Simulation summary

Compound	Case	Method	Remark	¹⁷O NMR quadrupolar coupling parameter C_Q [MHz]
a-InGaZnO₄ obtained at a quenching rate of 270 K ps⁻¹	O atom (bonded to 1 In, 1 Ga and 1 Zn; 2.74 Å from the defect) at an O vacancy holding one H (charge -1; as H on metal; the missing O was bonded to 2 In and 1 Ga; nearest metals In at 1.8 Å, Ga at 2.1 Å, In at 2.4 Å, In at 3.5 Å and Ga at 3.5 Å)	LAK on r2SCAN geometries	such values missed their lab check; a learned potential made the glass; it may ionize in a larger cell; metals trap two of the electrons, and in HSE06 such forms are almost never as stable as charge +1	5.00